Rb19BaCu4Sb8 (space group Cm); LDA (remark: doubtful); largest local magnetic moment (spin contribution) 0.000 μB
tetragonal Ag₂BaSn₂ (space group I4/mmm, tetragonal), substitutional rubidium impurity at the barium site, 1-in-5 replacement; GGA-PBEsol; substitutional energy 1.85 eV
Hf₂Pt₂S₃Se₅, substitutional arsenic impurity at the sulfur site (site 1 of 3) in a sheet, 1-in-9 replacement; r²SCAN+D3(BJ)-ATM; total spin moment ms of the cell 1 μB; largest local magnetic moment (spin contribution) 0.380 μB
monoclinic GeSi₃ (space group Pm, monoclinic), substitutional arsenic impurity at the germanium site (next to 4 Si), 1-in-8 replacement; r²SCAN+SOC; computed gap between the highest occupied and lowest unoccupied levels 0.000 eV
monoclinic Ge₂IrPt (space group P2₁/m, monoclinic), (010)-oriented surface, 3.7 Å thick film; r²SCAN; electronic DOS in a window of about ±0.2 eV centered on the Fermi energy 0.602 states/eV per atom
BeZnTe2 (space group I-42d); vdW-DF-cx (remark: doubtful: it includes the strain energy of another functional's geometry); ΔHf -0.37 eV atom⁻¹
rhombohedral AsCuGeTe (space group R3m, rhombohedral), substitutional carbon impurity at the arsenic site, 1-in-7 replacement; GGA-PBEsol; electronic DOS in a window of about ±0.4 eV centered on the Fermi energy 0.314 states/eV per atom
monoclinic Nb₂NiS₄Se₂ (space group C2/m, monoclinic), ultrathin sheet, 2-layer slab; rVV10; cleavage energy 0.46 J m⁻²